Simulation summary

| Compound | Symmetry | Case | Functional | Result |
|---|---|---|---|---|
| orthorhombic Ag2SnS2Te | No. 44 | - | PBEsol0 | calculated bandgap energy 1.55 eV |
| rhombohedral In4Al3Sb7 | No. 160 | (0001) plane strained biaxially by +3%, remaining dimensions unchanged | hybrid DFT (HSE06) | mean nearest-neighbour (NN) spacing 2.783 Å; minimum first-shell coordination distance d_min of In 2.852 Å; maximum first-shell In–neighbour separation r_max 2.868 Å |